Computed values

r2SCAN shifted to the HSE06 gap gives Mg2ScO2(PO4) (C2/c) a n (λ = 589 nm, E at 3° to c) of 1.68, a refractive index along the b axis at 589 nm of 1.70 and a principal refractive index at 589 nm (axis close to the bc-plane normal) of 1.78.

r2SCAN+rVV10 shifted to the HSE06 gap gives CsTlIn2Br8 (I-4) a n⊥c (λ = 589 nm) of 1.92 and a nc(589 nm) of 1.91.

r2SCAN+U shifted to the HSE06 gap predicts that Zn2NiIrO6 (P21/c) has a refractive index n at 12° from [100] (λ = 589 nm) of 3.49, a n (λ = 589 nm, E at 46° to c) of 3.08 and a refractive index along the b axis at 589 nm of 4.07.

r2SCAN shifted to the HSE06 gap predicts that Rb6Zn2O5 (C2/m) has a n (λ = 589 nm, E at 42° to c) of 1.73, a refractive index along the b axis at 589 nm of 1.82 and a refractive index n at 42° from [100] (λ = 589 nm) of 1.84.

r2SCAN shifted to the HSE06 gap predicts that CuZn2IrO6 (P21/c) has a refractive index along the b axis at 589 nm of 2.94, a refractive index n at 6° from [100] (λ = 589 nm) of 3.30 and a refractive index at 589 nm for light polarized nearly perpendicular to the ab plane of 3.30.

r2SCAN shifted to the HSE06 gap predicts that Hg2CdO2(SeO4) (P-1) has a n (λ = 589 nm, E at 26° to c) of 1.91, a refractive index n for 589 nm light polarised nearly perpendicular to (010) of 2.00 and a refractive index n at 4° from [100] (λ = 589 nm) of 2.10.

r2SCAN shifted to the HSE06 gap predicts that MgZrSe2 (P63/mmc) has a n⊥c (λ = 589 nm) of 3.46 and a nc(589 nm) of 3.09.

r2SCAN+rVV10 shifted to the HSE06 gap gives Hg(NO3)(OH) (P21/c) a n (λ = 589 nm, E at 9° to c) of 1.73, a refractive index along the b axis at 589 nm of 1.90 and a principal refractive index at 589 nm (axis close to the bc-plane normal) of 1.93.

r2SCAN shifted to the HSE06 gap predicts that BaZn2Ti2O7 (Imm2) has a RI at 589 nm (along a) of 2.18, a refractive index along the b axis at 589 nm of 2.10 and a nc(589 nm) of 2.08.

r2SCAN shifted to the HSE06 gap gives CuTaO3 (R-3) a n⊥c (λ = 589 nm) of 2.69 and a nc(589 nm) of 2.48.

In experiments on NH4LiSO4 (Pna21), the refractive index is 1.437 (at 589 nm, only one index listed). r2SCAN shifted to the HSE06 gap gives beta-lithium ammonium sulfate (Pna21) a RI at 589 nm (along a) of 1.53, a refractive index along the b axis at 589 nm of 1.52 and a nc(589 nm) of 1.51.

r2SCAN+rVV10 shifted to the HSE06 gap predicts that Cs3InCl4 (Cmcm) has a RI at 589 nm (along a) of 1.90, a refractive index along the b axis at 589 nm of 1.86 and a nc(589 nm) of 1.88.

In experiments on KAl(CO3)(OH)2 (Cmcm), the refractive index is 1.54 (at 589 nm, middle principal value). r2SCAN shifted to the HSE06 gap gives KAl(CO3)(OH)2 (Cmcm) a RI at 589 nm (along a) of 1.49, a refractive index along the b axis at 589 nm of 1.61 and a nc(589 nm) of 1.58.

r2SCAN+rVV10 shifted to the HSE06 gap gives AgPtH2Cl8 (C2/m) a nc(589 nm) of 0.38, a RI at 589 nm (along a) of 1.98 and a refractive index along the b axis at 589 nm of 2.13.

r2SCAN shifted to the HSE06 gap predicts that TlFeNpO6 (P-31c) has a n⊥c (λ = 589 nm) of 2.65 and a nc(589 nm) of 2.42.

r2SCAN+rVV10 shifted to the HSE06 gap predicts that CsAgIn2Cl8 (R-3) has a n⊥c (λ = 589 nm) of 1.81 and a nc(589 nm) of 1.79.